intermetallic RbIn₄ [I4/mmm]
functional: r2SCAN
total magnetic moment per atom: 0.0 Bohr magnetons per atom

rubidium lutetium scandium oxide Rb₂LuScO₄ [C2/m]
functional: r2SCAN+rVV10
total magnetic moment per atom: 0.0 Bohr magnetons per atom

C₂LiLuN₄ [Pbcn]
functional: r2SCAN+rVV10
total magnetic moment per atom: 0.0 Bohr magnetons per atom

lanthanum yttrium oxide La₃YO₆ [R3̄]
functional: HSE06
total magnetic moment per atom: 0.0 Bohr magnetons per atom

Al₂As₄GeZn [Cmc2₁]
functional: r2SCAN
total magnetic moment per atom: 0.0 Bohr magnetons per atom

ytterbium tin phosphide YbSn₂P₂ [R3̄m]
functional: r2SCAN+rVV10
total magnetic moment per atom: 0.0 Bohr magnetons per atom

Cd₁₅Ge₈P₃₂PbSi₈ [P2]
functional: r2SCANh
total magnetic moment per atom: 0.0 Bohr magnetons per atom

InCl [Pm-3m]
functional: r2SCAN+rVV10
total magnetic moment per atom: 0.0 Bohr magnetons per atom

intermetallic Sc₂ZrTaRu₄ [P4/mmm]
functional: r2SCAN
total magnetic moment per atom: 0.0 Bohr magnetons per atom

TiAl3-type Pd₃Ta
functional: r2SCAN
total magnetic moment per atom: 0.0 Bohr magnetons per atom

O₃₂Sb₁₁Ta₄Tl [P1]
functional: r2SCAN
total magnetic moment per atom: 0.0 Bohr magnetons per atom

gallium molybdenum oxide Ga₂MoO₆ [P4₂/mnm]
functional: r2SCAN
total magnetic moment per atom: 0.0 Bohr magnetons per atom

magnesium scandium indium telluride MgSc₇In₈Te₁₆ [C2/m]
functional: r2SCAN+rVV10
total magnetic moment per atom: 0.0 Bohr magnetons per atom

holmium protactinium oxide HoPaO₄ [R3̄m]
functional: r2SCAN
remark: 4f moments left out
total magnetic moment per atom: 0.0 Bohr magnetons per atom

cesium yttrium oxide CsYO₂ [P6₃/mmc]
functional: HSE06
total magnetic moment per atom: 0.0 Bohr magnetons per atom

intermetallic Sc₄MgCu₃ [Im3̄m]
functional: r2SCAN
total magnetic moment per atom: 0.0 Bohr magnetons per atom